Computed values

crystal & symmetry & case & theory & electron affinity [eV] \\
\hline
InGa3AlP5 & R3m & (11-20) surface, 7.8 Å film & HSE06 & 3.84 \\